Computed values

Task: estimate the v2-sregTM result for Hf2N2O in I4/mmm, #139.
Answer: calculated band gap 2.1 eV

Q: What does sX-LDA give for B2AsSb in R3m, #160 ((0001)-plane biaxial strain: +2.4%)?
A: The calculated band gap is 1.1 eV.

Q: What does AM05 give for Mn2CoSn in F-43m (+2% biaxial strain in the (111) plane)?
A: The calculated band gap is 0.0 eV.

Q: What does LDA give for rhombohedral MoS2 (+2% uniaxial deformation along [1-100], cell otherwise fixed)?
A: The calculated band gap is 0.7 eV.

Q: What does HSE give for La4AlGa3 in Cm?
A: The calculated band gap is 0.0 eV.

Q: What does HISS give for V2AlC MAX phase in P6_3/mmc, #194 ((10-10)-plane biaxial strain: -1.5%)?
A: The calculated band gap is 0.0 eV.
When unstrained V2AlC (MAX phase, P63/mmc) is measured, the band gap is 0 eV (a metal, no gap).

Task: estimate the MS-B86bl result for Zr2P2TeSe in Imm2, #44.
Answer: calculated band gap 0.0 eV

Task: estimate the r²SCAN0 result for Al6P3AsSb2 in P3m1, #156 (keeping the Ga6P3AsSb2 lattice).
Answer: calculated band gap 1.7 eV

Task: estimate the rMS-RPBEl result for BiAlO3 in R-3c.
Answer: calculated band gap 2.6 eV

Q: What does LDA give for In6AsP3Sb2 in P1, #1?
A: The calculated band gap is 0.0 eV.

Task: estimate the optB86b-vdW result for RhLiCu4 in F-43m, #216.
Answer: calculated band gap 0.0 eV

Q: What does HSE give for CsRbLi2Te2 in P4mm (on the lattice of CsRbLi2Se2)?
A: The calculated band gap is 3.0 eV.